Within DFT-HSE06, an O atom (bonded to 1 Al at 1.79 Å, 1 Ga at 1.80 Å and 1 In at 2.23 Å; 2.4 Å from the defect's centre; 0.4 Å into the amorphous InGaZnO4 from the interface) at an O vacancy (charge +2; 0.2 Å into the amorphous InGaZnO4 from the interface) in a stack of amorphous Al2O3 on an amorphous InGaZnO4 substrate (remark: one small model of the interface; includes a wider rearrangement of the stack) is found to have a q_O (IAO, ground state) of -0.84 e.